Simulation summary

rhombohedral RhNiCoPdO₆ in R3 by DFT (r2SCAN) → magnetic moment 0.20 μB per atom